DFT results

RPBE//rev-vdW-DF2 predicts that CCHO* → CCO* + H* on Mo(321) has a forward barrier Ea,fwd, referenced to the adsorbed reactant of 0.84 eV.
DFT-PBEsol gives wurtzite AlN with Gd on 8.33% of the cation sites ((0001) film at +3% biaxial strain, one quasi-random Al44Gd4N48 cell, single domain) (remark: not checked against measurements) a stiffness tensor element c11 of 291 GPa, a stiffness tensor element c12 of 102 GPa, a stiffness tensor element c13 of 108 GPa, a stiffness tensor element c33 of 236 GPa and a stiffness tensor element c44 of 110 GPa.
r2SCAN + SOC + Boltzmann transport with a constant mean free path gives trigonal LaGeI (space group P-3m1, trigonal) (r2SCAN-relaxed structure) (remark: not checked against measurements; without dispersion, so weakly bound layers or chains may lie too far apart) an orbital MR (B ⊥ I, Bλ = 100 T nm, three-axis average) of 1.9 %, an orbital MR (B ⊥ I, Bλ = 1000 T nm, three-axis average) of 81 %, a longitudinal orbital MR ratio [ρ(B) − ρ(0)]/ρ(0) at Bℓ = 100 T nm, three-axis mean of 1.0 % and a longitudinal orbital MR ratio [ρ(B) − ρ(0)]/ρ(0) at Bℓ = 1000 T nm, three-axis mean of 7.6 %.
DFT-r2SCAN gives an O atom (bonded to 2 In and 2 Zn; 2.96 Å from the defect) at interstitial H (charge -1; as a hydroxyl; nearest metals Ga at 2.6 Å, Ga at 2.7 Å, Zn at 2.8 Å, In at 2.9 Å and In at 3.0 Å) in low-density amorphous InGaZnO4 (5.53 g/cm³) (remark: such values missed their lab check; a learned potential made the glass; metals trap two of the electrons, and in HSE06 such forms are almost never as stable as charge +1; includes a lasting rearrangement of the glass) a C_Q (e²qQ/h) of ¹⁷O of 2.35 MHz and an asymmetry parameter of the nuclear quadrupole interaction of 0.75.
HSE06 ΔSCF on r2SCAN+rVV10 geometries predicts that a C atom (bonded to 3 H and O; one of 3 alike) of intact adsorbed Al(OMe)3 on α-cristobalite SiO2(101) with 4.9 single silanols per nm² (coverage 0.61 per nm²) (remark: not checked against measurements) has a core-level C 1s binding-energy shift (relative to C bonded to 3 H and O in gaseous Al(OMe)3) of -0.40 eV.
PBEsol on r2SCAN+rVV10 geometries predicts that a free-standing (0001) film of 8 cation layers cut from α (corundum, R-3c) Al2O3 (indexed on a 4.8 × 4.8 × 13.0 Å cell, with 3 H2O taken up on each face per 20 Å² cell) (remark: the same calculation in r2SCAN+rVV10 missed its lab check) has a surface energy (mean of both faces, relative to the crystal and free H2O at 0 K) of -0.7 J m-2 and a ΔE_ads per H2O vs. the bare slab (exothermic if negative) of -1.048 eV.
harmonic transition-state theory on RPBE//rev-vdW-DF2 predicts that the elementary step SiBr3Cl* + * → SiBr2Cl* + Br* on tetragonal MoSi2(112) with Si termination (remark: the reactant is unbound in this method, so this means little) has a log10(kf/s⁻¹) at 200 °C of 5.9, a log10(kf/s⁻¹) at 300 °C of 7.0 and a log10(kf/s⁻¹) at 400 °C of 7.9.
r2SCAN+rVV10 predicts that the etch reaction YF3(s) + HCOOH(g) → YF2(HCOO)(g) + HF(g) of YF3(s) (space group Pnma) has an overall reaction energy per removed atom of 4.41 eV.
B2GP-PLYP-D3(BJ)//ωB97X-D3(BJ) predicts that the gas-phase ion-pair formation e⁻ + ZrCp2Me → ZrCp2⁺ + CH3⁻ + e⁻ (remark: not checked against measurements) has an Eth (thermochemical, 0 K) of 8.17 eV.
HSE06 on r2SCAN geometries predicts that an In atom (with a share of the trapped electrons; neighbours O at 2.20, 2.21, 2.32 and 2.32 Å; nearest metal Zn at 2.87 Å; 1.9 Å from the defect) at an O vacancy (charge 0; the missing O was bonded to 1 In and 3 Zn; nearest metals Zn at 1.7 Å, In at 1.9 Å, Zn at 1.9 Å, Zn at 2.2 Å and Zn at 3.0 Å) in amorphous In-Zn oxide (In:Zn = 1:3) (remark: such values missed their lab check, which had only other elements; a learned potential made the glass; it may ionize in a larger cell) has a C_Q(¹¹⁵In) of -234 MHz and an asymmetry parameter of the nuclear quadrupole interaction of 0.76.
RPBE at r2SCAN's lattice gives N(i) in cubic C (space group Fd-3m, cubic) (charge +1, C2 but nearly C2v symmetry, local vibrational mode: the 3rd highest of 3) a harmonic vibrational wavenumber of 1408 cm-1.
harmonic transition-state theory on rev-vdW-DF2 gives SiHI2* → SiHI* + I* on the Si-terminated C54-TiSi2(111) surface (remark: this method missed its lab check on barriers) a log10(kf/s⁻¹) at 200 °C of 11.6, a log10(kf/s⁻¹) at 300 °C of 11.7, a log10(kf/s⁻¹) at 400 °C of 11.8 and a base-10 logarithm of the per-site reverse rate constant in s⁻¹ at 300 °C and unit coverages of 9.4.